Compound  Symmetry  Case  Theory  Remark  Result
Si(100)-(2×1), with one H on each dimer atom  -  reaction Si-H* + B2H6 → Si-B2H5* + H2, 1.18 nm² cell, gas at 10 Pa  transition-state theory on ωB97M-V//r2SCAN+rVV10  r2SCAN+rVV10 missed its lab check on sticking probabilities; a lower path may exist; other bonds change too  Arrhenius parameter E$_a$ for the rate constant from the adsorbed state at 250 °C 1.72 eV; log10 of the forward rate constant from the adsorbed state (s⁻¹) at 250 °C -4.1; common logarithm of the rate coefficient for the reverse process (per second) at 250 °C 10.1; log10 of the reaction probability at 250 °C -17.0
dissociative electron capture by gaseous BCl$_2$I to give BClI + Cl⁻  -  -  CCSD(T)//ωB97X-D3(BJ)  not checked against measurements  0 K thermochemical threshold energy 1.43 eV
one Ru adatom on surface-alloyed Cu(100) (top-layer atomic ratio Ru:Cu = 1:3)  -  -  GGA-PBEsol  the same calculation in r2SCAN+rVV10 missed its lab check on metal adatoms; the added element's arrangement is assumed  adatom adsorption energy, E$_{ads}$ = E(slab+atom) − E(slab) − E(atom) -5.633 eV
GeSi$_3$  No. 115  cobalt interstitial defect, an ordered alloy, in the growth that favours it most, with chemical potentials relative to the elements of -1.23 eV for Co  r2SCAN with HSE06 band edges  a lower state may be missing; the defect may not keep this charge in a larger cell; not checked against measurements  E$_f$(q = -2, E$_F$ = E$_{VBM}$) 5.53 eV
amorphous InGaZnO_x (In/Ga/Zn molar ratio 1/3/6)  -  Zn atom (bonded to 4 O; 3.75 Å from the defect) at interstitial H (charge -1; as a hydroxyl; nearest metals Zn at 2.4 Å, Zn at 2.7 Å, In at 2.7 Å, In at 2.7 Å and In at 2.8 Å)  HSE06 on r2SCAN geometries  such values missed their lab check; a learned potential made the glass; metals trap two of the electrons, and in HSE06 such forms are almost never as stable as charge +1; includes a lasting rearrangement of the glass  ⁶⁷Zn quadrupole coupling C_Q (eQV_zz/h) -25.7 MHz
amorphous InGaZnO_x (In/Ga/Zn molar ratio 5/1/6)  -  O atom (neighbours Ga at 1.89 Å (which has 4 O), Zn at 2.04 Å (4 O), In at 2.13 Å (6 O), In at 2.44 Å (6 O)), defect-free, quenched sample 1  r2SCAN ΔSCF  not checked against measurements; a learned potential made the glass  oxygen 1s core-level binding energy minus its mean value in the film without defects 0.46 eV
gas-phase dissociative electron attachment e⁻ + GaMe2(NHMe) → GaMe(NHMe) + CH3⁻  -  -  B2GP-PLYP-D3(BJ)//ωB97X-D3(BJ)  not checked against measurements  0 K thermochemical threshold energy 3.27 eV
rutile O$_2$Sn  No. 136  tungsten interstitial defect  r2SCAN with HSE06 band edges  a lower state may be missing; an unsure finite-size correction; the guest may have taken a host atom's site; such peaks were too low in GaN  luminescence band maximum for radiative capture of an electron by the defect with charge +6 1.01 eV
wurtzite GaN alloyed with Lu at 8.33% of the cation sites  -  (0001) film at 0% biaxial strain, one quasi-random Ga44Lu4N48 cell, lowest unconstrained path found for polarization reversal in 48 formula units  GGA-PBEsol  not checked against measurements  polarisation switching barrier 101.0 meV per formula unit
freestanding (111)-oriented monoclinic Hf$_{0.5}$Zr$_{0.5}$O$_2$ (P21/c) thin film with a thickness of 5 cation layers  -  Hf and Zr in alternate planes, in-plane lattice relaxed, with areas as cut, bare  r2SCAN+rVV10  not checked against measurements  layer-averaged bond length for cation layer 1 (layer 1 outermost, both faces averaged) 2.100 angstrom; layer-averaged bond length for cation layer 2 (layer 1 outermost, both faces averaged) 2.120 angstrom; layer-averaged bond length for cation layer 3 (layer 1 outermost, both faces averaged) 2.121 angstrom
α-quartz SiO2  P3221  As on Si's site next to a vacancy of Si, charge -3, atom: Si with 5 O at 1.63 to 1.83 Å, 1.8 Å from the defect  r2SCAN ΔSCF  such values missed their lab check; an unsure alignment; the frozen core may make Si's shifts 10 to 20% too large  Si 2p core-level binding energy shift from the defect-free crystal -2.35 eV; Si 2p initial-state CLS vs. defect-free bulk -2.14 eV
bare RuAl(110) surface  -  surface Ru atom (bonded to 6 Al and 4 Ru, and to C and O of the adsorbate; 0.1 Å above the adsorbate-free surface's top heavy atom; one of 3 alike) beside intact adsorbed W(CO)6, coverage 1.00 per nm²  PBEsol ΔSCF on r2SCAN+rVV10 geometries  its lab check passed, but had no case like this; at best metastable, as a reacted form is lower  E$_B$(Ru 3d5/2) − E$_B$(substrate Ru 3d5/2) 0.30 eV